DFT results

## H/RhSi(010), MnP-type substrate, one adsorbed H atom per cell, slab cell with in-plane area A = 142 Å^2
r²SCAN results
mean Rh-H bond length between added atoms and the substrate: 1.78 Å